With r2SCAN, we obtain for Mo2IrCo5 (space group Amm2, #38) (applied [010]–[100] shear of +2.25%) an average distance from each atom to its closest neighbor of 2.509 Å, a shortest bond length from Mo to its first coordination sphere of 2.480 Å and a longest Mo–X distance (X = first-shell neighbor) of 2.671 Å.

Calculations on ZrMoSiC3 (space group P3m1, #156) (at the lattice parameters of TiMoSiC3) with r2SCAN yield an average distance from each atom to its closest neighbor of 1.938 Å and an average Zr-site bond length (4 nearest neighbors) of 2.100 Å.

Calculations on HgCd2SnS4 (space group Cmmm, #65) (at the lattice parameters of HgPb2SnS4) with r2SCAN yield an average distance from each atom to its closest neighbor of 2.904 Å and an average Cd-site bond length (6 nearest neighbors) of 2.915 Å.

With r2SCAN, we obtain for Pd3CoPtNi7 (space group Pmm2, #25) (at the lattice parameters of Fe3CoPtNi7) an average distance from each atom to its closest neighbor of 2.490 Å and an average Pd-site bond length (12 nearest neighbors) of 2.523 Å.